Simulation summary

| compound | symmetry | system | theory | remark | result |
|---|---|---|---|---|---|
| pre-reaction complex of the gas-phase ligand exchange IrF₆ + AlH(CH₃)₂ → IrHF₅ + Al(CH₃)₂F | - | quartet | PBE0-D3(BJ)//ωB97X-D3(BJ) | not checked against measurements; strong spin-orbit coupling is left out | enthalpy at 298 K relative to the separated reactants -218.7 kJ/mol |
| (110)-oriented silicon in which every top surface atom carries one H atom | - | etch step (*Si)(*SiH)2SiH + HCl(g) → (*Si)(*SiH)SiHCl + *SiH2 (HCl breaking the Si-Si chain bond), 1.25 nm² cell | RPBE//r²SCAN+rVV10 | r2SCAN+rVV10 missed its lab check on barriers | activation barrier (from the adsorbed state) 1.89 eV; transition-state energy (relative to the separated reactants) 1.93 eV; reverse barrier 1.22 eV; overall barrier (largest rise from any state to a later one) 1.93 eV |
| a 4-atom Ag cluster on a free monolayer of MoS2, with one top S in 16 missing | - | lowest form found, unreacted with the surface | DFT-PBEsol | the same calculation in r2SCAN+rVV10 missed its lab check; each separated part has a vacancy of its own | binding energy per atom against isolated adatoms (positive if bound) -0.46 eV; energy to detach one atom as an isolated adatom -0.54 eV; energy to split into adsorbed clusters of 2 and 2 atoms 0.88 eV |
| Sr-site-substituted SrTiO₃ in the perovskite structure (3 Ba per 4 f.u.) | - | lowest arrangement found, (111) film at 0% biaxial strain, space group Pm | DFT (LDA) | not checked against measurements; for one orientation of the dopants | strain energy relative to the stress-free cell -0.2 meV per formula unit; mean in-plane stress (positive if tensile) 0.0 GPa |
| amorphous In-Ga-Zn oxide (In:Ga:Zn = 2:1:1) | - | O atom (bonded to 2 In and 1 Ga; 3.11 Å from the defect) at interstitial H (charge +1; as a hydroxyl; nearest metals In at 2.7 Å, In at 2.7 Å, In at 2.8 Å, In at 3.2 Å and Ga at 3.4 Å) | LAK on r²SCAN geometries | such values missed their lab check; a learned potential made the glass; the sign means little, as η is near 1 | quadrupole coupling C_Q of ¹⁷O -4.47 MHz |
| α-cristobalite SiO2(101) with 4.9 single silanols per nm² | - | Si atom (in Cl3H2HfO3Si; bonded to 3 O, and to O of the surface) of the adsorbed product of the step Si-O-H* + HfCl4 → Si-O-HfCl3* + HCl (earlier: SiCl4 binds at O-H and loses Cl as HCl, then H2O replaces the grafted group's Cl with OH, releasing HCl (three times)), coverage 0.61 per nm² | r²SCAN ΔSCF on r²SCAN+rVV10 geometries | its lab check passed, but had no case like this; the product may have lower forms | core-level Si 2p3/2 binding energy (from the vacuum level of the adsorbate-free surface, calibrated to one measured line) 108.27 eV; core-level Si 2p3/2 binding-energy shift (relative to the substrate's own line) -0.38 eV; initial-state part of the Si 2p3/2 shift (relative to the substrate's own line) -0.51 eV; final-state (screening) part of the Si 2p3/2 shift (relative to the substrate's own line) 0.13 eV |
| barium-doped ZrO₂, antipolar orthorhombic phase (Pbca), 3.12% of cation sites doped, 1.56% of oxygen sites vacant as compensation | - | clamped to the polar phase's (001) plane at 0% biaxial strain, in its own lowest orientation, one quasi-random Zr31BaO63 cell | r²SCAN+rVV10 | - | volume per cation site 34.18 Å³; mean in-plane stress (positive if tensile) 1.5 GPa |
| non-crystalline In–Ga–Zn oxide with [In]:[Ga]:[Zn] = 1:3:6 | - | Ga atom (bonded to 5 O; 3.40 Å from the defect) at interstitial H (charge -1; as H on metal; nearest metals Zn at 1.6 Å, Ga at 2.4 Å, Zn at 2.8 Å, Zn at 2.9 Å and Zn at 3.0 Å) | DFT-r2SCAN | such values missed their lab check; a learned potential made the glass; usually not the lowest form at this charge | quadrupole coupling C_Q of ⁷¹Ga 18.7 MHz; field-gradient asymmetry η 0.34 |
| ZnTe | - | Mg interstitial (Mgᵢ), with the pure elements as reservoirs | DFT-HSE06 | a lower state may be missing; not checked against measurements | formation energy with Fermi level in mid gap 1.31 eV; most stable charge with Fermi level in mid gap 2 e; formation energy with Fermi level at valence band top (charge +2) -1.02 eV |
| zinc-blende Ge₀.₅Si₀.₅ | F4̄3m | K at the Si position (K_Si) | r²SCAN with HSE06 band edges | not converged with the cell's size | zero phonon line (electron capture at charge +1) 0.69 eV; relaxation energy (electron capture at charge +1) 0.09 eV; mean phonon energy (electron capture at charge +1) 32 meV; lower bound on the Huang Rhys factor (electron capture at charge +1) 2.9; classical barrier to nonradiative capture (electron capture at charge +1) 0.97 eV; emission width at 300 K (electron capture at charge +1) 0.17 eV |
| substitutional Mn on Al sites at the θ-CuAl₂ (101)[010] symmetric tilt boundary | - | 1.08 solute atoms per nm² | r²SCAN + Landauer transport | this method missed its lab check on pure metals' clean boundaries; a lower structure of the clean boundary exists; what a magnetic solute adds depends strongly on the functional; may not be converged | specific resistance of one spin channel alone (spin up) 1.38 fΩ m²; specific resistance of one spin channel alone (spin down) 1.51 fΩ m² |
| a vacancy of Al paired with O in place of N at the 180° domain wall on (21-30) in wurtzite AlN | - | an IDB* with a kink every 2½ cells, whose step moves those kinks, charge -2, defect at (0.333, 0.667, 0) and (-0.333, 0.333, 0) of the non-polar parent's cell, one defect per 82 Å² of wall | r²SCAN on r²SCAN+rVV10 geometries | not checked against measurements; uncorrected for its images' field, which can attract the wall | highest overall climb for the wall to pass the defect (easier direction) 1.660 eV; highest overall climb for the wall to pass the defect (harder direction) 1.759 eV |